We ran rev-vdW-DF2 on Hf(HCl)Cp2NCl adsorbed on Hf/N-terminated HfN(100) (remark: some starts fell apart, so it may be short-lived) and found that its shortest Hf_ads–Hf_surf distance is 3.62 angstrom, its shortest C–Hf bond length between adsorbate and surface is 2.65 angstrom, its shortest Cl–Hf bond length between adsorbate and surface is 2.72 angstrom, its shortest N–Hf bond length between adsorbate and surface is 1.97 angstrom, its longest carbon-carbon bond length in the adsorbate is 1.44 angstrom and its d_max(Hf-C) within the adsorbate is 2.80 angstrom.